Computed values

Si(111) with a single bromine atom chemisorbed on each first-layer silicon atom, etch step (*Si)3SiBr + H2O(g) → (*Si)3Si(OH) + HBr(g) (H2O replacing Br), 1.15 nm² supercell | transition-state theory on r2SCAN+rVV10 (remark: this method missed its lab check on barriers; a higher saddle may lie on the way) | log10(r/s⁻¹) for barrier crossing per vacant site from the gas at 1 Torr and 25 °C -22.6 | log10(r/s⁻¹) for barrier crossing per vacant site from the gas at 1 Torr and 250 °C -12.3 | log10(r/s⁻¹) for barrier crossing per vacant site from the gas at 1 Torr and 600 °C -6.8 | log10 of the elementary-step rate constant in s⁻¹ from the adsorbed state at T = 25 °C -16.9 | log10 of the elementary-step rate constant in s⁻¹ from the adsorbed state at T = 250 °C -5.8
Si$_{0.5}$Ge$_{0.5}$(100) (2×1) reconstruction with one Cl on each atom of the dimers, etch step H(g) → H (on its neighbour Si), with the surface's Si-Si parted (the first reaction of H• near the Si-Si back bond of (*GeCl)(*Si)2SiCl), near the site: one Si atom starts bonded to Si at 2.36, Si at 2.36, Si at 2.39, Ge at 2.41 Å, 1.22 nm² cell | r2SCAN+rVV10 (remark: one random arrangement of the alloy; the saddle may be that of another motion) | silicon-hydrogen distance in the transition-state geometry, for the bond that forms 4.27 Å | lower bound on the magnitude of the transition-state imaginary frequency 178 cm^-1
reaction Rh(EtCp)(chd)* → Rh(chd)* + (EtCp)* on Rh(211) precovered with 1.1 (EtCp) per nm², 1.78 nm² cell, chd: 1,3-cyclohexadiene | rev-vdW-DF2 (remark: DFT didn't follow the whole path) | Rh–C distance in the transition state, breaking bond 2.31 Å | abs(ν$_{imag}$) at the TS, rigid slab 41 cm^-1 | net charge on the adsorbate at the saddle point (Bader partitioning) -0.30 e
clean Ru(0001), band of the symmetric Ru-Ti stretch of Ti bonded to two Cl and four Ru (mixed with the symmetric Ti-Cl stretch of Cl bonded to Ru and Ti; one mode per cell) at the reacting site after the step TiCl3* → TiCl2* + Cl* (earlier: TiCl4 dissociates at its bond to Cl), 1.0 nm² supercell | DFT (PBEsol) (remark: such values missed their lab check in r2SCAN+rVV10; the product may have lower forms) | harmonic wavenumber 314 cm^-1
MoI$_4$ adsorbed on Mo(110) with an O precoverage of 10.7 nm⁻², 1.12 nm² surface supercell | rev-vdW-DF2 (remark: the layer rearranges into a higher form than its reference, and a lower one may exist; it may split as it lands; the layer has a lower arrangement that the search missed) | net adsorbate charge (Bader partitioning of the electron density) -0.13 e | adsorption-induced work function change -0.43 eV | top harmonic vibrational frequency of the adsorbed species 230 cm^-1
single Br atom on free-standing 1H-WSe$_2$ (monolayer), two Se vacancies, one per face, at the shortest possible distance | r2SCAN+rVV10 (remark: barely checked against measurements) | adsorption energy at the most favorable site (isolated-atom reference, positive if exothermic) 2.63 eV | E$_{ads}$(½ Br$_2$) at the deepest site -1.48 eV | ΔE$_{trap}$ at the deepest site (relative to a pristine-sheet adatom, negative if trapped) -1.81 eV
acid dissociation [Pd(C$_2$HO$_4$)(H$_2$O)$_3$]⁺(aq) ⇌ [Pd(C$_2$O$_4$)(H$_2$O)$_2$](aq) + H$_2$O + H⁺(aq), ligand, in any protonation state: oxalate | ωB97M-V/SMD//B3LYP-D4 with no outer waters and a literature proton hydration energy (remark: this method missed its lab check; the method's mean absolute error on like measurements is 4.1 log units) | pKa value at 25 °C -9.1 | Δ$_r$G° at 25 °C -52.1 kJ mol⁻¹
cubic yttrium sesquioxide, $\mathrm{H_{i}}$–$\mathrm{O_{i}}$ center, charge 0, spin 1/2, about C1 symmetry, nucleus: O with 1 O at 2.23 Å and 4 Y at 2.25 to 2.35 Å, 2.23 Å from the atom with the most spin | HSE06 hybrid DFT (remark: this charge is never the stable one) | N$_p$↑ − N$_p$↓ in the atom's PAW sphere 0.282 electrons
an α-In2Se3-type monolayer of AlGaS2Se (S-Al-Se-Ga-S from the bottom), relaxed from a polar start, fourfold metal below and sixfold above | r2SCAN meta-GGA (remark: not checked against measurements; another form is lower than the polar one) | unit cell length a 3.648 Å | thickness between the outermost atomic planes 6.05 Å | middle-anion height above the mean metal plane 0.313 Å | out-of-plane 2D polarization (positive upward) -15.25 pC/m | electrostatic potential step ΔV (upper minus lower vacuum) -1.723 V
gaseous MnH(CO)3, name: tricarbonylhydridomanganese | binary-encounter-Bethe (BEB) theory on Hartree-Fock orbitals with an ωB97M-V threshold (remark: not checked against measurements; a ground state's spin is unsure) | ⟨σ$_{ion}$ v⟩ for Maxwellian electrons at kT_e = 2 eV 4.4e-16 m³/s | ⟨σ$_{ion}$ v⟩ for Maxwellian electrons at kT_e = 3 eV 2.4e-15 m³/s
Ga$_2$O$_3$ (amorphous), O atom (bonded to 3 Ga; 2.73 Å from the defect) at an O vacancy holding one H (charge -1; as H on metal; the missing O was bonded to 3 Ga; nearest metals Ga at 2.0 Å, Ga at 2.0 Å, Ga at 2.6 Å, Ga at 2.7 Å and Ga at 3.0 Å) | r2SCAN meta-GGA (remark: not checked against measurements; a learned potential made the glass; metals trap two of the electrons; without the cell's charged background, about 0.2 eV higher per unit of positive charge; with the core hole its sign may differ) | ΔE$_B$(O 1s, initial state) with respect to the pristine-film O average -0.16 eV | defect-induced initial-state shift in the O 1s binding energy of the same atom -0.44 eV
reaction CH3* → CH2* + H* on Al-terminated Al3Ti(110) precovered with 8.6 CH3 per nm², 1.4 nm² surface supercell | rev-vdW-DF2 (remark: this method missed its lab check on clean surfaces' barriers; the layer has a lower arrangement that the search missed; the surface itself rearranges; the layer rearranges into a lower form than its reference; the layer is metastable; only an estimate, as no saddle converged) | change in apparent activation energy relative to the clean surface, both measured from the gas phase 1.03 eV
the reaction SiClOCH(CH3)2* → CH3CH(CH3)O* + SiCl* on Si/Ti-terminated C54-TiSi2(131) (axes a < b < c) | harmonic transition-state theory on rev-vdW-DF2 (remark: this method missed its lab check on barriers) | log10(k$_1$/s⁻¹), forward step, T = 200 °C 8.5 | log10(k$_1$/s⁻¹), forward step, T = 300 °C 9.3 | log10(k$_1$/s⁻¹), forward step, T = 400 °C 9.8 | common logarithm of the rate constant of the back reaction in s⁻¹ per site, at 300 °C and unit coverages 8.8
hydrogenated amorphous SiC with 42 atomic percent hydrogen (simulated as Si$_{40}$C$_{44}$H$_{60}$), reaction Si-H + H2S → Si-SH + H2 of one molecule with one Si-H bond, for one typical Si–H bond of length 1.51 Å, with Si bound to 1 H and 3 C and the departing H bound to 1 Si | r2SCAN+rVV10 (remark: barely checked against measurements; the glass is a bond-switching model; probably about 0.2 eV too low, to judge by coupled cluster on molecules) | transition-state energy relative to the gas-phase molecule and pristine glass 2.60 eV | activation energy relative to the molecule's lowest-energy state next to the bond 2.49 eV
ZnO:Ca (25 cat%), layered hexagonal structure with the layers fixed flat, wz (0001) in-plane lattice, ε$_∥$ = +1%, 1 SQS, Zn$_{36}$Ca$_{12}$O$_{48}$ | HSE06 on r2SCAN+rVV10 geometries (remark: not checked against measurements) | total energy difference with respect to the wurtzite-phase film 159.8 meV per formula unit
gaseous GaF2I, name: difluoroiodogallium | binary-encounter-Bethe (BEB) theory on G0W0 levels//ωB97X-D3(BJ) (remark: not checked against measurements) | total EI cross section (100 eV) 9.46 Å² | total EI cross section (200 eV) 8.00 Å² | total EI cross section (500 eV) 5.11 Å² | total EI cross section (1000 eV) 3.25 Å²
Ni(CH$_2$CHCH$_2$)$_2$* on Ni/Si-terminated NiSi(111) precovered with 5.2 CH$_3$/nm², 1.16 nm² surface supercell | r2SCAN+rVV10//rev-vdW-DF2 (remark: the same calculation in rev-vdW-DF2 missed its lab check on clean surfaces; it binds differently on the clean surface) | weakening of adsorption relative to the clean surface (positive if weaker) 3.01 eV
zinc-blende ZnSe (space group F-43m), interstitial H, charge -1, C2v symmetry, local vibrational mode: the 2nd highest of 3 | RPBE at r2SCAN's lattice (remark: the structure may be metastable in r2SCAN) | harmonic vibrational frequency (64-site supercell, single k-point) 1028 cm^-1
the reaction C6H6* → cyclo[CCHCHCHCHCH]* + H* on Ir(100) | RPBE//rev-vdW-DF2 | activation energy from the adsorbed reactant 1.41 eV | transition-state energy relative to the gas-phase reactant -0.01 eV
second transition state in the aqueous cleavage of the Si-H bond of Si(OH)3-H by OH⁻ with N(CH3)4⁺, 3 further explicit waters, etchant at 1 mol/L, its parts already together, associative path; at this point: Si-H breaks and H transfer | ωB97M-V/SMD//B3LYP-D4 | WBI(Si–H_leaving) 0.22 | IAO-derived charge of the silicon center 1.84 e | intrinsic atomic orbital (IAO) charge of the departing hydrogen -0.55 e
Ta (space group Im-3m), randomly placed Hf atoms on Ta sites, 3.0 per 100 lattice sites, atoms at rest, averaged over directions | LDA + Kubo-Greenwood on PBEsol geometries | ρ$_{res}$ 2.7 μΩ cm | ρ$_{res}$/c (c = defect concentration) 0.90 μΩ cm per % of sites
clean Co(0001), surface Co atom (bonded to 9 Co, and to Ti of the adsorbate; 0.2 Å below the adsorbate-free surface's top heavy atom) beside intact adsorbed TiCl4, at a coverage of 1.19/nm² | PBEsol ΔSCF on r2SCAN+rVV10 geometries (remark: its lab check passed, but had no case like this; about the mean of a spin-split line) | E$_B$(Co 2p3/2) − E$_B$(substrate Co 2p3/2) 0.14 eV
O monovacancy close to the am-SiO$_2$/beta-Ga$_2$O$_3$($\bar{2}$01) heterointerface, 1.2 Å into the β-Ga2O3 from interface 2, at a site bonded to 3 Ga + 1 Si, Fermi level at the VBM of β-Ga2O3, against O2 molecules | HSE06 hybrid DFT (remark: one site in one model; not checked against measurements) | defect formation energy in charge state +1 3.00 eV | defect formation energy in charge state 0 5.83 eV
α-AlF$_3$(01$\bar{1}$2) at its fivefold-coordinated site, reaction Al(OH)* + 2 F* → Al vacancy + AlF2(OH)(g) at a top Al atom (originally bonded to 5 F), surface unit cell of 1.92 nm² | HSE06-D3(BJ)//r2SCAN+rVV10 (remark: not checked against measurements) | etch product desorption energy 5.60 eV